## corundum-type In2O3 (R-3c), Sn on In's site
hybrid DFT (HSE06) results
transition level above valence band (+1/0): 2.72 eV
transition level below conduction band (+1/0): 0.02 eV

## Tl2TeO3 (P21/c), Nb on Te's site
r2SCAN+rVV10 with HSE06 band edges results
transition level above valence band (+1/-1): 1.81 eV
transition level below conduction band (+1/-1): 1.29 eV

## monoclinic Sr$_6$Y$_2$Ga$_4$O$_{15}$ (C2), Mn$_\text{Ga}$ center, site 4c at 0.01 0.51 0.23
r2SCAN with HSE06 band edges results
remark: further charges may be stable
transition level above valence band (-1/-3): 4.56 eV
transition level below conduction band (-1/-3): 0.68 eV
transition level above valence band (-3/-4): 5.19 eV
transition level below conduction band (-3/-4): 0.05 eV

## wurtzstannite copper cadmium germanium sulfide, F$_\text{S}$ center, site 2a at 0 0.35 0.9
r2SCAN with HSE06 band edges results
transition level above valence band (+1/-1): 1.07 eV
transition level below conduction band (+1/-1): 0.61 eV